* N₂Se₂Sr₅ (C2/m): GLLB-SC m_e* 0.32 m0
* Al₄As₄GaSb (I-4m2): r2SCAN meta-GGA m_e* 0.16 m0
* Bi₃O₁₂Ra₂Sb (C2): r2SCAN meta-GGA m_e* 0.44 m0
* As₄BrCa₈ClI₂ (P2/m): r2SCAN meta-GGA (remark: doubtful) m_e* 0.46 m0
* CdIn2SnAs2P2 (Fmm2): r2SCAN meta-GGA m_e* 0.04 m0
* Al₅As₂P₃ (C2): HLE17 (remark: doubtful) m_e* 0.39 m0
* Al₃InMg₂Te₈ (Pm): HSE06 hybrid DFT m_e* 0.21 m0
* As₃SbSe₆ (Pmc2₁): SOGGA m_e* 0.24 m0
* AgLiCdSiSe4 (I-4): GGA-PBEsol m_e* 0.16 m0
* AsGa₆PSb₄ (C2): r2SCAN meta-GGA m_e* 0.04 m0
* LiNaS₄Ta₂ (P-3m1): r²SCAN+D3(BJ)-ATM m_e* 0.53 m0
* Ga₂SSe (P2/m), atomically thin sheet, thickness 1 layer: HISS m_e* 0.24 m0
* In2GaAlPAs3 (Fmm2): r2SCAN meta-GGA m_e* 0.07 m0
* Cd₃N₆Ta₂Zn (C2/m): vdW-DF-C09 m_e* 0.56 m0
* BaSiTe₃ (P-1): SCAN+rVV10 m_e* 0.81 m0
* GaMgScSe₄ (P222): r2SCAN meta-GGA m_e* 0.41 m0